Simulation summary

Within DFT (PBEsol), the band of the bend of OH bonded to Si (mixed with the Si-O stretch of O bonded to Mg and Si; one mode per cell) at the reacting site after the step O-SiMe3* + MgCp2 → O-Mg(C5H5)* + Si(C5H5)Me3 (earlier: SiMe3(NMe2) binds at O-H and loses NMe2 as HNMe2) on α-cristobalite SiO2(101) with 4.9 single silanols per nm² (1.6 nm² cell) (remark: such values missed their lab check in r2SCAN+rVV10; the product may have lower forms) is found to have a harmonic frequency of 1061 cm-1.